## a-InGaZnO4, O atom (bonded to 2 In and 1 Ga; 3.36 Å from the defect) at interstitial H (charge -1; as a hydroxyl; nearest metals Zn at 2.4 Å, In at 2.6 Å, In at 2.6 Å, Zn at 2.8 Å and In at 3.2 Å)
DFT-r2SCAN results
remark: not checked against measurements; a learned potential made the glass; it may ionize in a larger cell; metals trap two of the electrons, and in HSE06 such forms are almost never as stable as charge +1; includes a lasting rearrangement of the glass; without the cell's charged background, about 0.2 eV higher per unit of positive charge; with the core hole its sign may differ
initial-state O 1s binding-energy shift (relative to its element's mean in the defect-free film): -0.36 eV
initial-state O 1s binding-energy shift (relative to the same atom without the defect): -0.37 eV